Computed values

DFT (r2SCAN) gives NaSn<sub>4</sub> in I4/m an atomic volume of 28.3 Å3/atom. DFT (r2SCAN) gives RbLa<sub>2</sub>CuTeS<sub>3</sub> in Cmcm a formation enthalpy of -1.84 eV/atom.